LDA gives Hg1 Mn1 Se2 (R-3m) a mean density of states in a window of roughly ±0.2 eV centred on E_F of 0.370 states/eV per atom, a mean magnitude of the group velocity on the Fermi surface of 3.410 10⁵ m/s, a spin polarization near E_F of -21.95 % and a largest on-site spin moment of 3.006 μ_B.
PBEsol gives La1 Pr1 Pt10 (Immm) a mean interatomic distance between lanthanum and its 18 nearest neighbouring atoms of 3.339 Å.
BEEF-vdW gives orthorhombic SrCuO2 a magnetization M of 0.18 μB/atom.
PBEsol predicts that Cu1 Mo2 Rh1 (I4/mmm) (remark: doubtful) has an intrinsic resistivity at 300 K of 51.2 micro-ohm cm.
PBEsol predicts that MgHg2Zn2Te5 (R3m) (remark: doubtful: the gap is so narrow that the bands may be inverted) has an orientationally averaged effective hole mass (harmonic average) of 0.069 m_0.
PBEsol gives Ca1 Cd1 Na1 Sb1 (F-43m) a lowest optical phonon frequency at Γ (imaginary shown as negative) of 66.95 cm⁻¹, an average lattice thermal conductivity at room temperature of 0.904 W/mK and an average lattice thermal conductivity of the isotopically pure crystal at room temperature of 0.908 W/mK.
MACE-MPA-0 (machine-learned potential) predicts that CaBiAsO6 (P312) has an isotropic shear modulus μ (Hill approximation) of 47.44 GPa, a Young's modulus (Voigt–Reuss–Hill average) of 123.3 GPa, a highest Γ-point phonon frequency of the simulation cell of 610.8 cm⁻¹, an alloy formation enthalpy from the P-31m parent compounds CaBi2O6 and CaAs2O6 of 19.98 meV per atom, a Poisson's ratio (Voigt–Reuss–Hill average) of 0.299 and an isotropic aggregate V_P of 5.396 km s⁻¹.
PBEsol predicts that As1 Ba3 Be3 H3 P2 (R3) has a m_e* of 1.55 m_0.
PBEsol gives F6 Ga1 Sc1 (Fm-3m) (remark: without LO-TO splitting) a top zone-centre optical mode of 663 cm⁻¹.
BEEF-vdW predicts that HfIn2 (P4/mmm) has a volume of 24.4 Å³/atom.
SOGGA gives Mg4 O8 Sn1 Zr1 (P2/m) a low-frequency dielectric constant of 14.0.
BLYP predicts that Br3 Cl1 Li2 Mg1 (Amm2) has a direction-averaged optical dielectric constant of 3.143 and an orientationally averaged refractive index in the long-wavelength limit of 1.773.
HSE06 gives I6 K2 Rb1 Y1 (R-3) a volume of 50.7 Å³/atom.
HSE06 predicts that Ca2 Ga1 O6 Sb1 (C2/m) has a lowest optical phonon frequency at Γ (imaginary shown as negative) of 87.52 cm⁻¹.
r2SCAN gives O8 P1 V1 Y2 (I-4m2) an orientationally averaged effective hole mass (harmonic average) of 4.467 m_0, an isotropic shear modulus μ (Hill approximation) of 56.76 GPa, a Young's modulus (Voigt–Reuss–Hill average) of 150.4 GPa, a highest Γ-point phonon frequency of the simulation cell of 1021 cm⁻¹, an alloy formation enthalpy from the I41/amd parent compounds YPO4 and YVO4 of 7.404 meV per atom and a Poisson's ratio (Voigt–Reuss–Hill average) of 0.325.
r2SCAN+D3(BJ) gives 1T-ZrTe2 (uniaxial ε_[11-20] = +3%, ε_⊥ = 0) (remark: without LO-TO splitting) a top zone-centre optical mode of 210 cm⁻¹.